OH-terminated α-cristobalite SiO2(101) with 4.9 single Si-OH groups per nm², band of the O-H stretch of hydrogen-bonded OH bonded to Si (the highest in wavenumber of 3 such; one mode per cell) at the reacting site after the step O-H* + Si(nPr)(OMe)3 → O-Si(OMe)3* + C3H8, cell covering 1.6 square nanometres | rev-vdW-DF2 (remark: such values missed their lab check in r2SCAN+rVV10; the product may have lower forms) | harmonic vibrational wavenumber ν̃ 3455 cm⁻¹